We ran scalar-relativistic LDA on an isolated Ar⁰–As⁰ atom pair (state: lowest found, energy reference: free atoms) (remark: not checked against measurements) and found that its interaction energy ΔE_int at 1.1 Å is 70.64 eV, its interaction energy ΔE_int at 1.2 Å is 46.65 eV, its interaction energy ΔE_int at 1.3 Å is 30.72 eV, its interaction energy ΔE_int at 1.4 Å is 20.26 eV, its interaction energy ΔE_int at 1.5 Å is 13.43 eV and its interaction energy ΔE_int at 1.6 Å is 8.973 eV.
We ran scalar-relativistic MP2 on a free pair of neutral oxygen atoms (state: lowest found, energy reference: free atoms) (remark: not checked against measurements; less sure, as one determinant describes the pair poorly) and found that its interaction energy ΔE_int at 0.3 Å is 687.1 eV, its interaction energy ΔE_int at 0.35 Å is 479.7 eV, its interaction energy ΔE_int at 0.4 Å is 334.9 eV, its interaction energy ΔE_int at 0.45 Å is 233.6 eV and its interaction energy ΔE_int at 0.5 Å is 163.3 eV.